Compound  Symmetry  Case  Theory  Nearest-neighbour Li–N distance, charge state +4 [Å]  Li off-site displacement, q = +4 [Å]  Nearest-neighbour Li–N distance, charge state +1 [Å]  Li off-site displacement, q = +1 [Å]  Nearest-neighbour Li–N distance, charge state 0 [Å]  Li off-site displacement, q = 0 [Å]
ordered Ga0.125Al0.875N  Cm, #8  lithium atom occupying an aluminum lattice site, alloy with ordered site occupancy, 2a crystallographic site with 4 adjacent nitrogen atoms, 1.90 Å away on average  DD-RSH-CAM  1.88  1.75  1.85  0.15  1.88  0.23